- ordered Sn0.75Ge0.25S2, two-dimensional structure, uniaxial Δa/a_0 = +2%, with a the shortest lattice vector: DFT (PBE) E_vac − E_VBM 7.0 eV
- BiSb3Se3Te3, two-dimensional structure, in-plane uniaxial ε = +3%, ⊥ shortest lattice translation, other dimensions kept constant: DFT (PBEsol) (remark: doubtful) E_vac − E_VBM 5.5 eV
- BiSbTe3, sheet: DFT (PBE) E_vac − E_VBM 5.2 eV
- NbWReS6, sheet: WC E_vac − E_VBM 5.8 eV
- MoSeTe, two-dimensional structure: DFT (PBE) (remark: doubtful) E_vac − E_VBM 5.5 eV
- copper(I) sulfate, two-dimensional structure: PBE+D3(BJ)-ATM E_vac − E_VBM 5.4 eV
- WMoTe4, sheet: HSEsol E_vac − E_VBM 5.2 eV
- CrPCl, two-dimensional structure: WC (remark: doubtful) E_vac − E_VBM 6.2 eV